Simulation summary

When Mo4 N6 Ti1 Zr1 (P3̄m1) (+2.25% isotropic strain within the (0001) plane) is calculated with PBEsol, the volume is 10 Å³/atom.
We ran GFN1-xTB (tight binding) on Co4 Ge1 Si3 (R3) (under 3 GPa) and found that its volume is 11 Å³/atom.
We ran PBEsol on Li1 Ni1 Zn2 (Fm3̄m) and found that its density of states within about 0.2 eV of the Fermi level is 0.380 states/eV per atom and its mean Fermi velocity is 8.179 10⁵ m/s.
We ran MACE-MPA-0 (machine-learned potential) on Mg1 O2 Zn1 (I4̄2d) ((100) biaxial strain, ε∥ = +1%, ε⊥ = 0) and found that its energy relative to the unstrained cell is 1.941 meV/atom and its mean in-plane stress, positive in tension is 2.473 GPa.
When Cr1 Cu1 F6 Mn1 (P3̄1c) is calculated with PBE+U, the energy of formation is -2.6 eV/atom.
When Ge2 S2 Se1 Sn2 Te1 (Pm) is calculated with rev-vdW-DF2, the mean electron mass is 0.48 m_e.
When S1 Se1 Sn2 (R3̄m) is calculated with LDA, the volume is 24 Å³/atom.
Measurements on As2 Cd1 Ge1 (chalcopyrite, I-42d) find a Debye temperature of 257 K (4.2 K, from elastic constants). When As2 Cd1 Ge1 (Aem2) is calculated with PET-OMAD-S (machine-learned potential), the transverse speed of sound in a polycrystal is 2.065 km/s and the elastic Debye temperature is 234.8 K.
When K1 O6 Ti2 Y1 (Amm2) (fixed KYHf₂O₆ cell) is calculated with r2SCAN, the mean distance to the nearest neighbour is 2.021 Å and the mean distance from the Ti site to its 6 nearest neighbours is 2.070 Å.
When Ge1 Si1 (Pmma) (-1% isotropic strain within the (010) plane) is calculated with Tersoff (force field), the lowest optical phonon at the zone centre (negative if imaginary) is 178.5 cm⁻¹.
When Ga1 In2 N8 Sc5 (Cm) is calculated with PBEsol, the shortest distance from N to its first shell of neighbours is 2.166 Å and the longest distance from N to its first shell of neighbours is 2.340 Å.
We ran PBE+U on SrNiMn2O6 (C2/m) and found that its largest spin moment on one atom is 3.600 μB.
When O6 Pb2 Pd1 Zn1 (R3) is calculated with PBEsol, the energy of formation is -0.9 eV/atom.
We ran PET-OMat-S (machine-learned potential) on Au5 Bi1 (R32) and found that its bulk modulus is 111 GPa.
We ran PBEsol on O5 Ta2 (Pmmn) (+2.25% isotropic strain within the (001) plane) and found that its energy relative to the unstrained cell is 22.67 meV/atom and its mean in-plane stress, positive in tension is 11.38 GPa.
We ran revPBE on IrPt2NiSi2 (R-3m) (at 8 GPa) and found that its density of states within about 0.2 eV of the Fermi level is 0.655 states/eV per atom.